When AlGaN2(11-20) surface (space group P3m1) (6.3 Å film) is calculated with PET-MAD-S 1.6 (machine-learned potential), the surface formation energy is 2.15 J/m2.

When the (10-10) surface of CdMn3Te4 (space group P-3m1) (3.7 Å film) is calculated with DFT-PBE (remark: not the ground state), the surface formation energy is 0.35 J/m2.

When ilmenite-type MgGeO3(0001) surface (9.2 Å film) is calculated with rigid-ion Morse (force field), the surface formation energy is 1.23 J/m2.

When Li2MgTl(110) surface (space group Fm-3m) (4.7 Å film) is calculated with DFT-PBEsol, the surface formation energy is 0.59 J/m2.

When the (001) surface of HfNbN2 (space group Pmmn) (5.3 Å film) is calculated with PET-OMAD-S (machine-learned potential), the surface formation energy is 1.92 J/m2.

When In2Ga3As4Sb(010) surface (space group Cm) (6.3 Å film) is calculated with revTPSS (remark: doubtful: it includes the strain energy of another functional's geometry), the surface formation energy is 0.52 J/m2.

We ran PET-OMat-S (machine-learned potential) on HfZr(11-20) surface (space group P-6m2) (7.9 Å film) and found that its surface formation energy is 1.75 J/m2.

When NbWO4(100) surface (space group Cmmm) (6.9 Å film) is calculated with DFT (LDA), the surface formation energy is 1.74 J/m2.